DFT results

* amorphous La0.62Si0.38O1.69: r2SCAN+rVV10 (remark: a learned potential made the glass) mass density ρm 5.142 g/cm^3, Young's modulus E 77.0 GPa, ⟨CN_cation⟩ 5.93, mean nearest-neighbour bond distance 2.289 Å, energy of formation -3.52 eV per atom
* amorphous Si0.5Ca0.32Y0.18OxNy (N/(N+O) = 0.24): r2SCAN with HSE06's shift (remark: a learned potential made the glass) calculated Tauc band gap 4.93 eV, real part of the refractive index at 633 nm 1.812